r2SCAN gives Ti₃Ir₂Ga₃ in P6̄2m a resistivity rise at 300 K of 0.36 % per K, a resistivity at 77 K of 13 μΩ cm, a resistivity of 8nm wire along best of three axes at 300 K of 77 μΩ cm, a current weighted mean free path at 300 K of 4.9 nm, a Drude lifetime at 300 K of 13 fs and an electronic thermal conductivity by Wiedemann Franz at 300 K of 8.6 W/(m K). PBEsol+SOC predicts that TaRu₃ in Pm3̄m has a resistivity rise at 300 K of 0.36 % per K, a resistivity at 77 K of 2.0 μΩ cm, a resistivity of 8nm wire along best of three axes at 300 K of 19 μΩ cm, a current weighted mean free path at 300 K of 4.9 nm, a Drude lifetime at 300 K of 6.3 fs and an electronic thermal conductivity by Wiedemann Franz at 300 K of 57 W/(m K). r2SCAN gives SrRh₂Ge₂ in I4/mmm a resistivity rise at 300 K of 0.36 % per K, a resistivity at 77 K of 2.5 μΩ cm, a resistivity of 8nm wire along best of three axes at 300 K of 24 μΩ cm, a current weighted mean free path at 300 K of 15 nm, a Drude lifetime at 300 K of 19 fs and an electronic thermal conductivity by Wiedemann Franz at 300 K of 48 W/(m K). r2SCAN predicts that Ni₂ZrSb in P6₃/mmc has a resistivity rise at 300 K of 0.36 % per K, a resistivity at 77 K of 9.4 μΩ cm, a resistivity of 8nm wire along best of three axes at 300 K of 59 μΩ cm, a current weighted mean free path at 300 K of 4.0 nm, a Drude lifetime at 300 K of 8.8 fs and an electronic thermal conductivity by Wiedemann Franz at 300 K of 13 W/(m K). r2SCAN gives Pd2HfIn in Fm-3m a resistivity rise at 300 K of 0.34 % per K, a resistivity at 77 K of 13 μΩ cm, a resistivity of 8nm wire along best of three axes at 300 K of 66 μΩ cm, a current weighted mean free path at 300 K of 2.6 nm, a Drude lifetime at 300 K of 4.2 fs and an electronic thermal conductivity by Wiedemann Franz at 300 K of 13 W/(m K). r2SCAN predicts that CaZn in Cmcm has a resistivity rise at 300 K of 0.35 % per K, a resistivity at 77 K of 3.5 μΩ cm, a resistivity of 8nm wire along best of three axes at 300 K of 17 μΩ cm, a current weighted mean free path at 300 K of 7.1 nm, a Drude lifetime at 300 K of 10 fs and an electronic thermal conductivity by Wiedemann Franz at 300 K of 41 W/(m K). r2SCAN gives AlB2-type holmium diboride a resistivity rise at 300 K of 0.47 % per K, a resistivity at 77 K of 1.4 μΩ cm, a resistivity of 8nm wire along best of three axes at 300 K of 26 μΩ cm, a current weighted mean free path at 300 K of 9.6 nm, a Drude lifetime at 300 K of 12 fs and an electronic thermal conductivity by Wiedemann Franz at 300 K of 52 W/(m K). PBEsol+SOC predicts that CuInSn in F4̄3m has a resistivity rise at 300 K of 0.35 % per K, a resistivity at 77 K of 1.5 μΩ cm, a resistivity of 8nm wire along best of three axes at 300 K of 16 μΩ cm, a current weighted mean free path at 300 K of 14 nm, a Drude lifetime at 300 K of 11 fs and an electronic thermal conductivity by Wiedemann Franz at 300 K of 95 W/(m K). r2SCAN predicts that molybdenum in Im3̄m has a resistivity rise at 300 K of 0.38 % per K, a resistivity at 77 K of 0.59 μΩ cm, a resistivity of 8nm wire along best of three axes at 300 K of 14 μΩ cm, a current weighted mean free path at 300 K of 13 nm, a Drude lifetime at 300 K of 12 fs and an electronic thermal conductivity by Wiedemann Franz at 300 K of 130 W/(m K). r2SCAN predicts that V₂B₃ in Cmcm has a resistivity rise at 300 K of 0.49 % per K, a resistivity at 77 K of 0.48 μΩ cm, a resistivity of 8nm wire along best of three axes at 300 K of 20 μΩ cm, a current weighted mean free path at 300 K of 8.7 nm, a Drude lifetime at 300 K of 18 fs and an electronic thermal conductivity by Wiedemann Franz at 300 K of 56 W/(m K). PBEsol+SOC gives HfPdPtAu in I4̄m2 a resistivity rise at 300 K of 0.35 % per K, a resistivity at 77 K of 1.6 μΩ cm, a resistivity of 8nm wire along best of three axes at 300 K of 19 μΩ cm, a current weighted mean free path at 300 K of 18 nm, a Drude lifetime at 300 K of 26 fs and an electronic thermal conductivity by Wiedemann Franz at 300 K of 82 W/(m K). r2SCAN predicts that La2Mg4NiCu in Amm2 has a resistivity rise at 300 K of 0.35 % per K, a resistivity at 77 K of 8.4 μΩ cm, a resistivity of 8nm wire along best of three axes at 300 K of 44 μΩ cm, a current weighted mean free path at 300 K of 5.9 nm, a Drude lifetime at 300 K of 13 fs and an electronic thermal conductivity by Wiedemann Franz at 300 K of 17 W/(m K). PBEsol+SOC predicts that titanium diantimonide in I4/mcm has a resistivity rise at 300 K of 0.37 % per K, a resistivity at 77 K of 7.7 μΩ cm, a resistivity of 8nm wire along best of three axes at 300 K of 91 μΩ cm, a current weighted mean free path at 300 K of 15 nm, a Drude lifetime at 300 K of 39 fs and an electronic thermal conductivity by Wiedemann Franz at 300 K of 15 W/(m K). PBEsol+SOC gives B20 PtAl in P213 a resistivity rise at 300 K of 0.37 % per K, a resistivity at 77 K of 5.3 μΩ cm, a resistivity of 8nm wire along best of three axes at 300 K of 79 μΩ cm, a current weighted mean free path at 300 K of 15 nm, a Drude lifetime at 300 K of 25 fs and an electronic thermal conductivity by Wiedemann Franz at 300 K of 24 W/(m K). r2SCAN gives Hf₂Zn in I4/mmm a resistivity rise at 300 K of 0.35 % per K, a resistivity at 77 K of 5.9 μΩ cm, a resistivity of 8nm wire along best of three axes at 300 K of 38 μΩ cm, a current weighted mean free path at 300 K of 4.5 nm, a Drude lifetime at 300 K of 8.4 fs and an electronic thermal conductivity by Wiedemann Franz at 300 K of 23 W/(m K). r2SCAN gives LuGa3 in Pm-3m a resistivity rise at 300 K of 0.35 % per K, a resistivity at 77 K of 2.3 μΩ cm, a resistivity of 8nm wire along best of three axes at 300 K of 24 μΩ cm, a current weighted mean free path at 300 K of 7.9 nm, a Drude lifetime at 300 K of 6.9 fs and an electronic thermal conductivity by Wiedemann Franz at 300 K of 58 W/(m K).